First-principles data

When MgZr8 (Cmcm) (spin-orbit: if heavy) is calculated with r2SCAN, the logarithmic moment ω_log of the Eliashberg spectral function at the r2SCAN level, after any spin-orbit correction is 13.7 meV, the clean-limit London penetration depth (r2SCAN, with any spin-orbit correction) is 110 nm, the r2SCAN superconducting coherence length in the clean limit, including any spin-orbit correction is 109 nm, the r2SCAN pairing gap variation over the Fermi surface, with spin-orbit correction if any is 43 %, the λ_ep⟨(ħω)²⟩ in r²SCAN, including any correction for spin–orbit coupling is 137 meV² and the pair-breaking current density in the absence of defects is 7.62 MA/cm². We ran r2SCAN on ZrNb2C3 (P-3m1) (spin-orbit: if heavy) and found that its logarithmic moment ω_log of the Eliashberg spectral function at the r2SCAN level, after any spin-orbit correction is 29.0 meV, its clean-limit London penetration depth (r2SCAN, with any spin-orbit correction) is 48 nm, its r2SCAN superconducting coherence length in the clean limit, including any spin-orbit correction is 65 nm, its r2SCAN pairing gap variation over the Fermi surface, with spin-orbit correction if any is 19 %, its λ_ep⟨(ħω)²⟩ in r²SCAN, including any correction for spin–orbit coupling is 1235 meV² and its pair-breaking current density in the absence of defects is 67.7 MA/cm². When Sc3AlO (Pm-3m) (spin-orbit: if heavy) is calculated with r2SCAN, the logarithmic moment ω_log of the Eliashberg spectral function at the r2SCAN level, after any spin-orbit correction is 25.2 meV, the clean-limit London penetration depth (r2SCAN, with any spin-orbit correction) is 63 nm, the r2SCAN superconducting coherence length in the clean limit, including any spin-orbit correction is 684 nm and the λ_ep⟨(ħω)²⟩ in r²SCAN, including any correction for spin–orbit coupling is 368 meV². We ran r2SCAN on Ti4ZnGa5 (P4/m) (spin-orbit: if heavy) and found that its logarithmic moment ω_log of the Eliashberg spectral function at the r2SCAN level, after any spin-orbit correction is 21.1 meV and its λ_ep⟨(ħω)²⟩ in r²SCAN, including any correction for spin–orbit coupling is 158 meV². We ran r2SCAN on Sc3TiN4 (Cmmm) (spin-orbit: if heavy) and found that its logarithmic moment ω_log of the Eliashberg spectral function at the r2SCAN level, after any spin-orbit correction is 42.4 meV and its λ_ep⟨(ħω)²⟩ in r²SCAN, including any correction for spin–orbit coupling is 760 meV². When Sc2Cu5Ga3 (R-3m) (spin-orbit: if heavy) is calculated with r2SCAN, the logarithmic moment ω_log of the Eliashberg spectral function at the r2SCAN level, after any spin-orbit correction is 12.2 meV, the clean-limit London penetration depth (r2SCAN, with any spin-orbit correction) is 53 nm, the r2SCAN superconducting coherence length in the clean limit, including any spin-orbit correction is 1288 nm, the λ_ep⟨(ħω)²⟩ in r²SCAN, including any correction for spin–orbit coupling is 112 meV² and the superconducting thermodynamic critical field B_c at T = 0 K is 4 mT. When CaIn (Pm-3m) (spin-orbit: if heavy) is calculated with r2SCAN, the logarithmic moment ω_log of the Eliashberg spectral function at the r2SCAN level, after any spin-orbit correction is 6.3 meV, the clean-limit London penetration depth (r2SCAN, with any spin-orbit correction) is 39 nm, the r2SCAN superconducting coherence length in the clean limit, including any spin-orbit correction is 1213 nm and the λ_ep⟨(ħω)²⟩ in r²SCAN, including any correction for spin–orbit coupling is 54 meV². We ran r2SCAN on MgTi4N5 (C2/m) (spin-orbit: if heavy) and found that its logarithmic moment ω_log of the Eliashberg spectral function at the r2SCAN level, after any spin-orbit correction is 33.5 meV, its clean-limit London penetration depth (r2SCAN, with any spin-orbit correction) is 55 nm, its r2SCAN superconducting coherence length in the clean limit, including any spin-orbit correction is 34 nm, its r2SCAN pairing gap variation over the Fermi surface, with spin-orbit correction if any is 38 % and its λ_ep⟨(ħω)²⟩ in r²SCAN, including any correction for spin–orbit coupling is 1270 meV². When ZrGa3 (I4/mmm) (spin-orbit: if heavy) is calculated with r2SCAN, the logarithmic moment ω_log of the Eliashberg spectral function at the r2SCAN level, after any spin-orbit correction is 14.4 meV and the λ_ep⟨(ħω)²⟩ in r²SCAN, including any correction for spin–orbit coupling is 97 meV². We ran r2SCAN on Ti4ON (Fdd2) (spin-orbit: if heavy) and found that its logarithmic moment ω_log of the Eliashberg spectral function at the r2SCAN level, after any spin-orbit correction is 28.3 meV, its clean-limit London penetration depth (r2SCAN, with any spin-orbit correction) is 75 nm, its r2SCAN superconducting coherence length in the clean limit, including any spin-orbit correction is 457 nm and its λ_ep⟨(ħω)²⟩ in r²SCAN, including any correction for spin–orbit coupling is 535 meV². We ran r2SCAN on YZr2N3 (P-3m1) (spin-orbit: if heavy) and found that its logarithmic moment ω_log of the Eliashberg spectral function at the r2SCAN level, after any spin-orbit correction is 32.4 meV, its clean-limit London penetration depth (r2SCAN, with any spin-orbit correction) is 41 nm, its r2SCAN superconducting coherence length in the clean limit, including any spin-orbit correction is 116 nm, its r2SCAN pairing gap variation over the Fermi surface, with spin-orbit correction if any is 46 %, its λ_ep⟨(ħω)²⟩ in r²SCAN, including any correction for spin–orbit coupling is 1007 meV² and its superconducting thermodynamic critical field B_c at T = 0 K is 54 mT. We ran r2SCAN on Nd2Zn2Ga3 (Cmcm) (spin-orbit: if heavy) and found that its logarithmic moment ω_log of the Eliashberg spectral function at the r2SCAN level, after any spin-orbit correction is 10.9 meV, its clean-limit London penetration depth (r2SCAN, with any spin-orbit correction) is 56 nm, its r2SCAN superconducting coherence length in the clean limit, including any spin-orbit correction is 311 nm, its r2SCAN pairing gap variation over the Fermi surface, with spin-orbit correction if any is 29 % and its λ_ep⟨(ħω)²⟩ in r²SCAN, including any correction for spin–orbit coupling is 99 meV².